Simulation summary

FeRhGa2 [No. 225] by DFT-PBEsol → shear modulus μ 95 GPa, Young's modulus 247 GPa
MnFePt2 [No. 123] by DFT-r2SCAN → shear modulus μ 88 GPa, Young's modulus 229 GPa
CrSn [R3] by DFT-r2SCAN → shear modulus μ 21 GPa, Young's modulus 57 GPa
Ge-III by DFT-r2SCAN → shear modulus μ 55 GPa, Young's modulus 127 GPa; vs lab value: Ge (Fd-3m): shear modulus = 55 GPa (polycrystal, 298 K), Young's modulus = 138 GPa
Ta3Mo3ReOs [No. 206] by DFT-r2SCAN → shear modulus μ 132 GPa, Young's modulus 342 GPa
CrSbF10 [No. 14] by r2SCAN+U+rVV10 → shear modulus μ 12 GPa, Young's modulus 30 GPa
LiTa12O12 [P4/mmm] by DFT-PBEsol → shear modulus μ 173 GPa, Young's modulus 429 GPa
FeCoGe4 [No. 125] by DFT-r2SCAN → shear modulus μ 66 GPa, Young's modulus 167 GPa
NbFe4Al7 [No. 123] by DFT-r2SCAN → shear modulus μ 96 GPa, Young's modulus 233 GPa
Ni6CuGa [P4/mmm] by DFT-r2SCAN → shear modulus μ 80 GPa, Young's modulus 213 GPa
CuAu-I-type MnIr by DFT-r2SCAN → shear modulus μ 150.6 GPa, Young's modulus 369 GPa
MnGa4 [Im-3m] by DFT-r2SCAN → shear modulus μ 68 GPa, Young's modulus 162 GPa
BaFe2S4 [I422] by DFT-r2SCAN → shear modulus μ 20 GPa, Young's modulus 50 GPa
AgAl2SbSe2 [No. 119] by r2SCAN+rVV10 → shear modulus μ 20 GPa, Young's modulus 54 GPa
V2SnC MAX phase [No. 194] by DFT-PBEsol → shear modulus μ 79 GPa, Young's modulus 201 GPa
Hf2TiTaGa2 [P-4m2] by DFT-r2SCAN → shear modulus μ 58 GPa, Young's modulus 153 GPa
MnFe2CoPt4 [P4/mmm] by DFT-r2SCAN → shear modulus μ 95 GPa, Young's modulus 248 GPa
BaPtI4 [I4/mcm] by DFT-r2SCAN → shear modulus μ 8 GPa, Young's modulus 20 GPa
FeCo10B3 [No. 225] by DFT-r2SCAN → shear modulus μ 85 GPa, Young's modulus 226 GPa
MnCo2Ga8 [No. 65] by DFT-r2SCAN → shear modulus μ 54 GPa, Young's modulus 135 GPa
Li5SbTe [No. 109] by r2SCAN+rVV10 → shear modulus μ 24 GPa, Young's modulus 57 GPa
Fe5AlGeSi3 [R3m] by DFT-r2SCAN → shear modulus μ 143 GPa, Young's modulus 359 GPa
Ta2VFe4Al [P4/mmm] by DFT-r2SCAN → shear modulus μ 101 GPa, Young's modulus 257 GPa
LiBeSbO4 [Pnma] by r2SCAN+rVV10 → shear modulus μ 111 GPa, Young's modulus 268 GPa